Calculated properties

Q: What does r2SCAN give for BaAgPb₆ (#123) (keeping the BaAgIn₆ lattice)?
A: The average nearest-neighbor distance ⟨dNN⟩ is 2.989 Å and the average distance from the Pb site to its 5 nearest neighbors is 2.942 Å.

Task: estimate the r2SCAN result for Al₂TeS (#123) (keeping the Ga₂TeS lattice).
Answer: average nearest-neighbor distance ⟨dNN⟩ 2.789 Å and average distance from the Al site to its 6 nearest neighbors 2.791 Å

Task: estimate the PBEsol result for CaCd₂P₂ (#164) ((0001) in-plane biaxial strain of +2%, no out-of-plane cell relaxation).
Answer: average nearest-neighbor distance ⟨dNN⟩ 2.713 Å, shortest Cd–X distance (X in the first shell) 2.639 Å and largest Cd–ligand distance in the first coordination shell 3.164 Å

Q: What does r2SCAN give for SrCaPd2Al4Si2 (C2) (+2.4% biaxial strain in the (100) plane, other dimensions held)?
A: The average nearest-neighbor distance ⟨dNN⟩ is 2.682 Å, the shortest Ca–X distance (X in the first shell) is 3.192 Å and the largest Ca–ligand distance in the first coordination shell is 3.662 Å.

Task: estimate the r2SCAN+D3(BJ) result for 2H-niobium(IV) sulfide (#194) (+2% strain along [112̄0], no Poisson relaxation).
Answer: average nearest-neighbor distance ⟨dNN⟩ 2.472 Å, shortest S–X distance (X in the first shell) 2.472 Å and largest S–ligand distance in the first coordination shell 2.482 Å

Task: estimate the PBEsol result for AuZn₂ (#71) (keeping the AuAg₂ lattice).
Answer: average nearest-neighbor distance ⟨dNN⟩ 2.864 Å and average distance from the Zn site to its 12 nearest neighbors 2.869 Å

Task: estimate the r2SCAN result for titanium(II) selenide (#62) ((001) in-plane biaxial strain of -3.6%, no out-of-plane cell relaxation).
Answer: average nearest-neighbor distance ⟨dNN⟩ 2.490 Å, shortest Ti–X distance (X in the first shell) 2.490 Å and largest Ti–ligand distance in the first coordination shell 2.921 Å

Q: What does HSE06 give for Cu₂GaAlS₄ (#82) (+3% strain along [110], no Poisson relaxation)?
A: The average nearest-neighbor distance ⟨dNN⟩ is 2.298 Å, the shortest S–X distance (X in the first shell) is 2.272 Å and the largest S–ligand distance in the first coordination shell is 2.374 Å.

Task: estimate the r2SCAN result for SrNiCuAu (#6) ((100) in-plane biaxial strain of +1%, no out-of-plane cell relaxation).
Answer: average nearest-neighbor distance ⟨dNN⟩ 2.588 Å, shortest Au–X distance (X in the first shell) 2.503 Å and largest Au–ligand distance in the first coordination shell 3.343 Å

Q: What does HSE06+D3 give for B₂S₂O₉ (#5) ((001) in-plane biaxial strain of +1.5%, no out-of-plane cell relaxation)?
A: The average nearest-neighbor distance ⟨dNN⟩ is 1.437 Å, the shortest O–X distance (X in the first shell) is 1.375 Å and the largest O–ligand distance in the first coordination shell is 1.515 Å.

Task: estimate the r2SCAN result for Ba₂Ag₄Sn₃P (#115) (+1.5% [110]/[001] shear strain).
Answer: average nearest-neighbor distance ⟨dNN⟩ 2.931 Å, shortest Ag–X distance (X in the first shell) 2.739 Å and largest Ag–ligand distance in the first coordination shell 2.805 Å

Q: What does HSE06 give for KSrAs (P4/nmm) (on the lattice of KSrSb)?
A: The average nearest-neighbor distance ⟨dNN⟩ is 3.307 Å and the average distance from the As site to its 5 nearest neighbors is 3.267 Å.

Q: What does r2SCAN give for V₂MoO₈ (#35) ((010) in-plane biaxial strain of +2%, no out-of-plane cell relaxation)?
A: The average nearest-neighbor distance ⟨dNN⟩ is 1.738 Å, the shortest V–X distance (X in the first shell) is 1.596 Å and the largest V–ligand distance in the first coordination shell is 1.991 Å.

Q: What does PBEsol give for Mn₄WIn₃ (#123) (keeping the Ti₄WIn₃ lattice)?
A: The average nearest-neighbor distance ⟨dNN⟩ is 2.815 Å and the avg. 1NN shell distance (Mn site) is 2.957 Å.

Task: estimate the r2SCAN result for LaZrAgN (#63) ((100) in-plane biaxial strain of +2%, no out-of-plane cell relaxation).
Answer: average nearest-neighbor distance ⟨dNN⟩ 2.522 Å, shortest Zr–X distance (X in the first shell) 2.266 Å and largest Zr–ligand distance in the first coordination shell 2.329 Å

Q: What does rev-vdW-DF2 give for In6S4Se2Te3 (Cm) (on the lattice of Sb6S4Se2Te3)?
A: The average nearest-neighbor distance ⟨dNN⟩ is 2.655 Å and the average distance from the In site to its 6 nearest neighbors is 2.885 Å.